Calculated properties

compound; space group; case; functional; remark; result
rhombohedral GaInZnO4; No. 160; Zn-site Mn; DD-RSH-CAM; this method missed its lab check; "highest stable charge 3 e; lowest stable charge 0.00 e"
a free-standing (011) film of 8 cation layers cut from polar orthorhombic (Pca21) HfO2; -; polar axis c, with 1 × (OH⁻ added on the positive face and H⁺ added on the negative face) per 37 Å² cell; r²SCAN+rVV10; "not checked against measurements; sensitive to the arrangement of H; the k-mesh can miss a band edge"; "electron affinity (from the bulk band edge, polarization's positive face) 2.49 eV; electron affinity (from the bulk band edge, polarization's negative face) 1.17 eV"
the reaction Al(CH3)3Cl* + MoCl4* → Al(CH3)2Cl* + Mo(CH3)Cl4* on Mo(321); -; -; harmonic transition-state theory on optB88-vdW//rev-vdW-DF2; "the same calculation in rev-vdW-DF2 missed its lab check on barriers; the barrier may be far too high, as the path may not begin at the reactant's lowest pose; only an estimate, as no saddle converged; further bonds break past the saddle"; "log10 of the forward rate constant in s⁻¹ (200 °C, per site at unit coverages) -2.3; log10 of the forward rate constant in s⁻¹ (300 °C, per site at unit coverages) 0.4; log10 of the forward rate constant in s⁻¹ (400 °C, per site at unit coverages) 2.2; log10 of the backward rate constant in s⁻¹ (300 °C, per site at unit coverages) -1.1"
a-SiO2 with Si-CH3 species at an areal density of 4.1 nm⁻²; -; etch step (*O)2Si(CH3)2 + HF(g) → (*O)2SiF(CH3) + CH4(g) (HF replacing CH3), at the Si atom initially bonded to two O (1.64, 1.65 Å) and two C (1.84, 1.85 Å), 1.84 Å bond cleaved, 1.45 nm² surface cell; HSE06-D3(BJ)//r²SCAN+rVV10 with a CCSD(T) cluster correction; "r2SCAN+rVV10 missed its lab check on barriers; may include the release of crowding strain; one patch of a glass that a learned potential made; one site of one small amorphous model"; "activation barrier (from the adsorbed state) 2.08 eV; transition-state energy (relative to the separated reactants) 1.74 eV; reverse barrier (from the adsorbed products) 4.10 eV"
gas-phase reaction ZrH(NMe2)3 → ZrH(NMe2)2 + NMe2; -; -; a collision-limit estimate on ωB97M-V//PBE0-D3(BJ); not checked against measurements; "log10 of an upper bound on the high-pressure rate constant in s⁻¹ (200 °C) -22.4; log10 of an upper bound on the high-pressure rate constant in s⁻¹ (300 °C) -15.0; log10 of an upper bound on the high-pressure rate constant in s⁻¹ (400 °C) -9.9"
monoclinic Ta2O5; No. 12; -; rev-vdW-DF2; has imaginary modes; "shortest O-O distance 2.565 Å; shortest O-Ta distance 1.877 Å; shortest Ta-Ta distance 3.341 Å"
gaseous GeCl2(NMe3); -; name: dichloro(trimethylamine)germanium; PBE0-D3(BJ)//ωB97X-D3(BJ); not checked against measurements; "vertical ionization energy 8.67 eV; adiabatic ionization energy 8.09 eV; adiabatic electron affinity (the anion is in loosely held pieces) 0.54 eV; anion vertical detachment energy (the anion is in loosely held pieces) 1.83 eV"
decomposition of adsorbed Mo(OH) to adsorbed MoO and adsorbed H on the silicon-terminated (10-11) face of hexagonal MoSi2; -; -; r²SCAN+rVV10//rev-vdW-DF2; the same calculation in rev-vdW-DF2 missed its lab check; activation barrier from the adsorbed reactant 1.01 eV
monoclinic ZrHfO4; No. 7; H interstitial defect neighboring interstitial O, polar orthorhombic phase, Hf and Zr in alternate (001) planes, charge +1, on the O site with 2 Zr at 2.04 to 2.16 Å and 1 Hf at 2.13 Å, atom: O with 1 H at 0.97 Å, 2 Hf at 2.16 to 2.23 Å, 1 Zr at 2.39 Å and 1 O at 2.43 Å, 1.0 Å from the defect; r2SCAN; -; "Bader charge of O (ground state) -1.33 e; change in the Bader charge of O (from the perfect crystal) -0.01 e"
removal of a neutral SH fragment from Se(SH)2⁺ in vacuum to leave Se(SH)⁺; -; -; ωB97M-V//ωB97X-D3(BJ); "not checked against measurements; a ground state's spin is unsure"; dissociation energy at 0 K 2.64 eV
amorphous Si3N4 surface with 4.3 NH2 nm⁻² and 4.3 NH nm⁻²; -; "bis(ethylbenzene)molybdenum adsorbed on a full inhibitor layer of acetylacetone (enol) (bound by Hacac + NH2* → C5H7O2* + NH3; 3.4 per nm²), cell footprint 1.16 nm², gas pressure set to 10 Pa"; transition-state theory on HSE06-D3(BJ)//r²SCAN+rVV10; "not checked against measurements; one patch of a glass that a learned potential made; the slab has a lower form; with estimated vibrations"; log10 of the equilibrium fractional coverage by the intact molecule, ignoring reactions (250 °C) -7.4
hydrogen loss from adsorbed CH3NCH (CH3NCH* → CH2NCH* + H*) on the Ni/Si-terminated NiSi(010) slab with bulk axes b < a < c; -; -; rev-vdW-DF2; this method missed its lab check; activation barrier from the adsorbed reactant 0.75 eV